r2SCAN+rVV10 gives Ca2YAgAsBr5 (P-3m1) a B_0 of 22 GPa.
B3LYP gives SrCd11Zn11BeO24 (P1) a formation enthalpy of -1.48 eV atom⁻¹.
r2SCAN predicts that V_Sn⁰ in Sm4RhSn4 (C2/m) (remark: 4f moments left out) has a M_tot(with vacancy) − M_tot(pristine) of 1.41 Bohr magnetons.
r2SCAN+U gives V2Si4O13 (C2) a volume per atom of 14.0 A^3/atom.
HSE06 gives Sr7Al4O12Te (P4/mmm) a theoretical E_g (direct) of 1.72 eV.
r2SCAN predicts that Fe4Pt5 (I4/mmm) has a mass density of 15.58 g/cm^3, an E_compound − E_competing phases of 53 meV atom⁻¹, a cohesive energy (E_coh) of 5.51 eV atom⁻¹ and a total DOS at the Fermi energy of 0.66 per eV per atom.
r2SCAN gives CaMgAlPN4 (Pc) a B_0 of 153 GPa.
r2SCAN gives Ti4Ta2Ge3C4 (P-6m2) a formation enthalpy of -0.79 eV atom⁻¹.
HSE06 with spin-orbit coupling where it matters, averaged at 300 K, over all directions predicts that Mg2CdZn2S5 (C2) has an average hole effective mass (HSE06) of 1.23 m_0.
r2SCAN predicts that a monoclinic β-MoO3(110) slab has a surface energy of 0.41 J/m^2.
r2SCAN predicts that a TaNbIr5Zn2(001) slab (C2/m) (slab: large) has a ΔE_H* (r2SCAN) of 0.02 eV.
r2SCAN gives Ni16Pt15AuGe7Si24B (P1) a mass density of 9.89 g/cm^3 and a total DOS at the Fermi energy of 0.29 per eV per atom.